Computed values

At the SevenNet-l3i5 (machine-learned potential) level, Mo3Nb (space group P2/m) shows a shear modulus (Hill average) of 45.21 GPa, a Young's modulus (Hill average) of 127.9 GPa, a Poisson's ratio (Hill average) of 0.414, a longitudinal speed of sound in a polycrystal of 5.662 km/s, a transverse speed of sound in a polycrystal of 2.167 km/s and an elastic Debye temperature of 287.9 K.
According to DFT-PBEsol, C2HfSi (space group P-4m2) has a shear modulus (Hill average) of 37.06 GPa, a Young's modulus (Hill average) of 103.8 GPa, an elastic constant C11 of 322.3 GPa, an elastic constant C12 of 64.03 GPa, an elastic constant C13 of 130.4 GPa and an elastic constant C33 of 280.2 GPa.
According to DFT-PBEsol, ClK has a shear modulus (Hill average) of 10.02 GPa, a Young's modulus (Hill average) of 25.49 GPa, an elastic constant C11 of 43.55 GPa, an elastic constant C12 of 6.17 GPa and an elastic constant C44 of 6.42 GPa. When ClK (Fm-3m) is measured, the shear modulus is 9.44 GPa (rock salt, 295 K, Hill average from single-crystal elastic constants, ultrasonic pulse), the Young's modulus is 23 GPa (polycrystal, 298 K), the C11 is 39.8 GPa (rock-salt, single crystal, 293 K), the C12 is 7.04 GPa (single crystal, 298 K, adiabatic) and the C44 is 6.3 GPa (300 K).
According to DFT-PBEsol, CdZnS2 (space group P-4m2) (-2.4% biaxial strain in the (001) plane) has a shear modulus (Hill average) of 23.28 GPa, a Young's modulus (Hill average) of 63.27 GPa, an elastic constant C11 of 112.6 GPa, an elastic constant C12 of 41.03 GPa and an elastic constant C13 of 65.22 GPa.